Simulation summary

RPBE on r2SCAN geometries run on excess Ir atom in non-crystalline ZrB2, starting positions at the largest voids, after relaxation, mean over sites (remark: the same calculation in r2SCAN missed its lab check; a learned potential made the glass; some hops end in hardly any well; other atoms move most in some hops; single hops understate the barrier to diffusion) finished: smallest single-jump activation barrier = 2.14 eV, saddle-point solution energy of the lowest-barrier hop vs. bulk Ir = 1.41 eV
rev-vdW-DF2 run on Zn(iPr)2 adsorbed on bare Cu(111), molecularly adsorbed at 0.67 per nm² (remark: at best metastable, as a reacted form is lower in r2SCAN+rVV10) finished: shortest interfacial Zn-Cu bond, adsorbate Zn to substrate Cu = 2.50 angstrom
r2SCAN ΔSCF on r2SCAN+rVV10 geometries run on NH2/H-terminated Si(100)-(2×1) (one of each per dimer, all NH2 on the same side of the dimer row), C atom (in CO; bonded to O, and to N and Si of the surface) of reacted CO (turned into CH2NO (with NH2 from the slab, on Si)), adsorption density 0.85 nm⁻² (remark: other products may be lower; less sure, as electrons probably drifted into a level that the hole pulls down) finished: binding energy Eb of the carbon 1s level with respect to the vacuum level of the surface without adsorbates (calibrated to one measured line) = 291.01 eV
LDA run on B-Gd co-doped wurtzite AlN with 16.7% B and 16.7% Gd on the cation sites, stress-free, Al32B8Gd8N48 SQS supercell, one configuration finished: piezoelectrically stiffened longitudinal sound velocity along the c axis = 8.29 km s⁻¹
PBE0-D3(BJ) run on gas-phase reaction As(NMe2)2 → As(NMe2) + NMe2 (remark: not checked against measurements; a ground state's spin is unsure) finished: bond dissociation enthalpy (BDE) at 298 K = 228.1 kJ mol⁻¹, entropy of reaction at 298 K and 1 bar = 168 J/(mol K)
r2SCAN + T-matrix and Boltzmann transport run on In1 P1, Mo(In), charge state +1, 2 unpaired electrons, free-carrier scattering neglected, defect concentration 1 × 10²⁰ cm⁻³ (remark: this method missed its lab check on dopants that give free carriers; the defect's scattering is probably a little low; leaves out scattering by the defect's spin or reorientation) finished: avg. phonon-defect scattering rate (ΔIFC only, f = 0.5 THz) = 0.0093 ns⁻¹, avg. phonon-defect scattering rate (ΔIFC only, f = 1 THz) = 0.36 ns⁻¹, avg. phonon-defect scattering rate (ΔIFC only, f = 1.5 THz) = 5.3 ns⁻¹, avg. phonon-defect scattering rate (ΔIFC only, f = 2 THz) = 26 ns⁻¹, avg. phonon-defect scattering rate (ΔIFC only, f = 3 THz) = 30 ns⁻¹
ωB97X-D3(BJ) run on gaseous ZnMe(nPr)⁺, doublet, cation of: methyl(propyl)zinc finished: stockholder (Hirshfeld) charge on Zn = 0.62 e, charge on the methyl ligand from Hirshfeld population analysis = 0.02 e, Hirshfeld charge on the propyl ligand = 0.36 e, Hirshfeld spin population on the Zn atom = 0.10, CH3 spin population (Hirshfeld) = 0.21, Hirshfeld spin population on the propyl ligand = 0.69
r2SCAN run on N_O defect in a-In-Ga-O (In/Ga = 3/1), O site originally coordinated by Ga (1.97 Å) and three In (2.12, 2.19 and 2.32 Å) (remark: a learned potential made the glass; not checked against measurements, and a related check on crystals missed; one site in one model) finished: reaction energy ΔE for V_O (charge +2) + ½N2 → filled site (charge -1) with EF at the conduction band minimum (negative if favourable) = 2.71 eV
r2SCAN+rVV10 on rescaled r2SCAN geometries run on Al1 Os1 [Pm-3m], V_Os–Cl complex, Cl neighbouring 8 Al and 5 Os, vacancy creation included, Cl from HCl precursor giving off H2, Os removed to its elemental phase (remark: not checked against measurements) finished: energy of solution ΔE_sol (ZPE not included) = 3.86 eV, zero-point-corrected dissolution energy (zero-point term from r²SCAN) = 3.84 eV
r2SCAN+rVV10//rev-vdW-DF2 run on Langmuir–Hinshelwood step Zn(C2H5)* + IrCl3* → Zn(C2H5)Cl* + IrCl2* on Ir(111) (remark: this method puts whole depositions too far uphill; a bond is so stretched that an adsorbate may be little more than its pieces) finished: ΔEr (each adsorbed species calculated separately) = -0.07 eV
binary-encounter-Bethe (BEB) theory on Hartree-Fock orbitals with an ωB97M-V threshold run on gaseous IrF, name: iridium monofluoride (remark: not checked against measurements; its ionization threshold is unsure; Hartree-Fock's electronic state may differ from DFT's) finished: electron-impact total ionization cross section (TICS) at 70 eV = 6.37 Å², electron-impact total ionization cross section (TICS) at 100 eV = 6.40 Å², electron-impact total ionization cross section (TICS) at 200 eV = 5.42 Å², electron-impact total ionization cross section (TICS) at 500 eV = 3.39 Å², electron-impact total ionization cross section (TICS) at 1000 eV = 2.11 Å²
r2SCAN + transition-state theory with r2SCAN vibrations run on Al3 Ni5 [Cmmm], v(Al), a < b setting (remark: this method missed its lab check on diffusion in compounds) finished: log10 of the defect diffusion coefficient along the b axis in cm²/s at 300 °C = -19.6
HSE06 run on wurtzite AlN with B on 4.17% of the cation sites and Lu on 4.17% of the cation sites, stress-free, one quasi-random Al44B2Lu2N48 cell, single domain (remark: the same calculation in r2SCAN+rVV10 missed its lab check) finished: piezoelectric charge constant d33 = 5.8 pm/V, piezoelectric charge constant d31 = -2.4 pm/V, piezoelectric charge constant d15 = -2.6 pm/V, d33,f (clamped film, along c) = 4.24 pm/V
LAK on r2SCAN geometries run on amorphous Ga2O3, Ga atom (bonded to 5 O; 2.88 Å from the defect) at an O vacancy holding one H (charge +1; as H on metal; the missing O was bonded to 3 Ga; nearest metals Ga at 1.8 Å, Ga at 2.0 Å, Ga at 2.9 Å, Ga at 3.0 Å and Ga at 3.4 Å) (remark: such values missed their lab check; a learned potential made the glass) finished: gallium-71 quadrupolar coupling C_Q = 13.8 MHz
HSE06 on r2SCAN geometries run on amorphous InGaZnO4 of low density (4.75 g/cm³), Zn atom (bonded to 3 O and 1 H; to 4 O without the defect; 1.88 Å from the defect) at an O vacancy holding one H (charge +1; as H on metal; the missing O was bonded to 1 Ga and 3 Zn; nearest metals Ga at 1.7 Å, Zn at 2.0 Å, Zn at 2.3 Å, Zn at 2.6 Å and Ga at 3.8 Å) (remark: such values missed their lab check; a learned potential made the glass) finished: ⁶⁷Zn quadrupole coupling C_Q (eQV_zz/h) = 27.7 MHz
r2SCAN run on ZrO2:Sr (Pca2₁, 3.12% cation-site substitution, 1.56% of O sites vacant for charge balance), (001)-oriented film at -3% epitaxial strain, biaxial, one Zr31SrO63 special quasirandom structure, uniform switching through the t-phase (remark: the same calculation in r2SCAN+rVV10 missed its lab check; real films switch at far lower fields) finished: forward intrinsic coercive field (maximum-slope estimate from the switching path) = 8.9 MV/cm, intrinsic coercive field for backward switching, from the steepest slope of the energy path = 5.9 MV/cm